Computed values

## NaPrRuH6 [F-43m]
r²SCAN results
average DOS within approximately ±0.4 eV of the Fermi level: 0.469 states/eV per atom
spin polarisation near the Fermi level: 100 %
largest atomic spin magnetic moment: 1.874 μB

## Mo2 Se8 Ti1 W1 [P3m1], +1.2% axial strain in the [112̄0] direction
r²SCAN results
average DOS within approximately ±0.4 eV of the Fermi level: 0.147 states/eV per atom